formula & space group & method & result \\
\hline
V3Pd & No. 65 & r2SCAN & nearest neighbours (V–V) 2.53 Å; nearest neighbours (V–Pd) 2.64 Å \\
ScAuZn & Immm & r2SCAN & resistivity times mean free path along worst axis 18.0 ×10⁻¹⁶ Ω m² \\